Compound, System, Theory, Remark, Total ionization cross section at an incident electron energy of 200 eV [Å²], Total ionization cross section at an incident electron energy of 500 eV [Å²], Total ionization cross section at an incident electron energy of 1000 eV [Å²]
gaseous GeHF3, name: trifluorogermane, binary-encounter-Bethe (BEB) theory on G0W0 levels//ωB97X-D3(BJ), not checked against measurements, 5.76, 3.76, 2.38
gaseous BH2Me, name: methylborane, binary-encounter-Bethe (BEB) theory on G0W0 levels//ωB97X-D3(BJ), not checked against measurements, 4.43, 2.54, 1.53